the reaction HCN* → CH* + N* on Al/Ru-terminated RuAl(110) by rev-vdW-DF2 → C-N distance in the transition state (breaking bond) 1.89 Å, magnitude of the transition state's imaginary frequency (rigid slab) 452 cm-1, net Bader charge on the adsorbate in the transition state -1.87 e, zero-point correction to the forward barrier -0.07 eV